First-principles data

r2SCAN meta-GGA predicts that LaNi2Al2 [Fddd, orthorhombic] has a field gradient Vzz (La) of -2.18 ×10²¹ V/m², a field gradient's asymmetry (La) of 0.93, a quadrupole coupling size (La) of 10.8 MHz, a highest NQR line (La) of 2.11 MHz, a field gradient Vzz (Ni) of 4.95 ×10²¹ V/m² and a field gradient's asymmetry (Ni) of 0.76. r2SCAN meta-GGA predicts that Nb2FePdSn2 [I-42d, tetragonal] has a field gradient Vzz (Sn) of 1.62 ×10²¹ V/m² and a field gradient's asymmetry (Sn) of 0.95. r2SCAN+U predicts that O3-NaCoO2 [R-3m, rhombohedral] has a field gradient Vzz (Na) of -1.58 ×10²¹ V/m², a field gradient's asymmetry (Na) of 0.00, a quadrupole coupling size (Na) of 3.97 MHz, a highest NQR line (Na) of 1.98 MHz, a field gradient Vzz (Co) of -0.71 ×10²¹ V/m² and a field gradient's asymmetry (Co) of 0.00. r2SCAN+rVV10 gives CaLaAgTe3 [P2_1/m, monoclinic] a field gradient Vzz (Ag) of 1.69 ×10²¹ V/m², a field gradient's asymmetry (Ag) of 0.53, a field gradient Vzz (Ca) of -1.39 ×10²¹ V/m², a field gradient's asymmetry (Ca) of 0.32, a quadrupole coupling size (Ca) of 1.37 MHz and a highest NQR line (Ca) of 0.290 MHz. r2SCAN meta-GGA gives LaAg2Zn4 [I4/mmm] a field gradient Vzz (Zn) of 2.48 ×10²¹ V/m², a field gradient's asymmetry (Zn) of 0.90, a quadrupole coupling size (Zn) of 7.32 MHz and a highest NQR line (Zn) of 1.97 MHz. r2SCAN+rVV10 gives Ba2Ca2BiSbO [I4mm] a field gradient Vzz (Ca) of -3.39 ×10²¹ V/m², a field gradient's asymmetry (Ca) of 0.01, a quadrupole coupling size (Ca) of 3.35 MHz, a highest NQR line (Ca) of 0.718 MHz, a field gradient Vzz (Bi) of 7.34 ×10²¹ V/m² and a field gradient's asymmetry (Bi) of 0.00. r2SCAN meta-GGA predicts that ScGa [P4/mmm, tetragonal] has a field gradient Vzz (Sc) of 0.42 ×10²¹ V/m², a field gradient's asymmetry (Sc) of 0.00, a quadrupole coupling size (Sc) of 2.22 MHz, a highest NQR line (Sc) of 0.476 MHz, a field gradient Vzz (Ga) of -7.35 ×10²¹ V/m² and a field gradient's asymmetry (Ga) of 0.00. r2SCAN meta-GGA predicts that Au4Al [Cmmm, orthorhombic] has a field gradient Vzz (Al) of 1.00 ×10²¹ V/m², a field gradient's asymmetry (Al) of 0.00, a quadrupole coupling size (Al) of 3.56 MHz and a highest NQR line (Al) of 1.07 MHz. r2SCAN meta-GGA predicts that CaNi8In3 [R3m, rhombohedral] has a field gradient Vzz (Ca) of -0.46 ×10²¹ V/m², a field gradient's asymmetry (Ca) of 0.00, a quadrupole coupling size (Ca) of 0.450 MHz and a highest NQR line (Ca) of 0.096 MHz. r2SCAN meta-GGA predicts that V7Sn [I4/mmm] has a field gradient Vzz (Sn) of 3.28 ×10²¹ V/m² and a field gradient's asymmetry (Sn) of 0.14. r2SCAN meta-GGA gives Fr2Zn3F8 [C2/m, monoclinic] a field gradient Vzz (Fr) of -40.3 ×10²¹ V/m² and a field gradient's asymmetry (Fr) of 0.34. r2SCAN+rVV10 predicts that C10H5F5Fe [P2_1/m, monoclinic] has a field gradient Vzz (Fe) of 15.9 ×10²¹ V/m² and a field gradient's asymmetry (Fe) of 0.01. r2SCAN+rVV10 gives Rb2BaSrBr6 [P2_1/c, monoclinic] a field gradient Vzz (Rb) of -2.12 ×10²¹ V/m², a field gradient's asymmetry (Rb) of 0.69, a quadrupole coupling size (Rb) of 6.83 MHz, a highest NQR line (Rb) of 3.67 MHz, a field gradient Vzz (Ba) of -1.43 ×10²¹ V/m² and a field gradient's asymmetry (Ba) of 0.86. r2SCAN meta-GGA predicts that CuRhIrS4 [Imma, orthorhombic] has a field gradient Vzz (Cu) of 0.90 ×10²¹ V/m², a field gradient's asymmetry (Cu) of 0.78, a quadrupole coupling size (Cu) of 4.80 MHz, a highest NQR line (Cu) of 2.63 MHz, a field gradient Vzz (Rh) of -3.44 ×10²¹ V/m² and a field gradient's asymmetry (Rh) of 0.14. r2SCAN+rVV10 gives CaCuCl3 [C2/c, monoclinic] a field gradient Vzz (Cu) of 9.14 ×10²¹ V/m², a field gradient's asymmetry (Cu) of 0.04, a quadrupole coupling size (Cu) of 48.6 MHz and a highest NQR line (Cu) of 24.3 MHz. r2SCAN meta-GGA predicts that NaCeClF4 [C2/m, monoclinic] has a field gradient Vzz (Na) of -1.44 ×10²¹ V/m², a field gradient's asymmetry (Na) of 0.96, a quadrupole coupling size (Na) of 3.62 MHz, a highest NQR line (Na) of 2.07 MHz, a field gradient Vzz (Ce) of 12.7 ×10²¹ V/m² and a field gradient's asymmetry (Ce) of 0.75. r2SCAN meta-GGA predicts that Ba4Cu3Ga [Pmm2, orthorhombic] has a field gradient Vzz (Ga) of 4.36 ×10²¹ V/m², a field gradient's asymmetry (Ga) of 0.91, a quadrupole coupling size (Ga) of 18.0 MHz and a highest NQR line (Ga) of 10.2 MHz. r2SCAN meta-GGA predicts that LiAgGeF6 [P-31c, trigonal] has a field gradient Vzz (Li) of 0.00 ×10²¹ V/m², a field gradient Vzz (Ag) of -2.58 ×10²¹ V/m², a field gradient's asymmetry (Ag) of 0.00, a field gradient Vzz (Ge) of 0.69 ×10²¹ V/m², a field gradient's asymmetry (Ge) of 0.00 and a quadrupole coupling size (Ge) of 3.29 MHz. r2SCAN meta-GGA predicts that Cu9SbAs2S12 [I-42m, tetragonal] has a field gradient Vzz (Sb) of -0.16 ×10²¹ V/m², a field gradient's asymmetry (Sb) of 0.00, a quadrupole coupling size (Sb) of 2.15 MHz, a highest NQR line (Sb) of 0.644 MHz, a field gradient Vzz (As) of 0.58 ×10²¹ V/m² and a field gradient's asymmetry (As) of 0.58. r2SCAN meta-GGA predicts that MoRh6In [P4/mmm, tetragonal] has a field gradient Vzz (Mo) of 0.37 ×10²¹ V/m², a field gradient's asymmetry (Mo) of 0.00, a quadrupole coupling size (Mo) of 0.199 MHz, a highest NQR line (Mo) of 0.060 MHz, a field gradient Vzz (In) of 3.46 ×10²¹ V/m² and a field gradient's asymmetry (In) of 0.00. r2SCAN+rVV10 predicts that C3H5LiO2 [P2_1/c, monoclinic] has a field gradient Vzz (Li) of 0.086 ×10²¹ V/m², a field gradient's asymmetry (Li) of 0.45, a quadrupole coupling size (Li) of 0.083 MHz and a highest NQR line (Li) of 0.043 MHz. r2SCAN+rVV10 predicts that NaEu2Se3 [Immm, orthorhombic] has a field gradient Vzz (Na) of -0.37 ×10²¹ V/m², a field gradient's asymmetry (Na) of 0.27, a quadrupole coupling size (Na) of 0.926 MHz, a highest NQR line (Na) of 0.469 MHz, a field gradient Vzz (Eu) of -0.77 ×10²¹ V/m² and a field gradient's asymmetry (Eu) of 0.60. r2SCAN+rVV10 gives K5PPo [P4/mmm, tetragonal] a field gradient Vzz (P) of 2.69 ×10²¹ V/m², a field gradient's asymmetry (P) of 0.00, a field gradient Vzz (Po) of -10.3 ×10²¹ V/m² and a field gradient's asymmetry (Po) of 0.00. r2SCAN meta-GGA gives CaFe2O4-type BaGd2O4 a field gradient Vzz (Ba) of -8.30 ×10²¹ V/m², a field gradient's asymmetry (Ba) of 0.07, a quadrupole coupling size (Ba) of 47.4 MHz and a highest NQR line (Ba) of 23.7 MHz.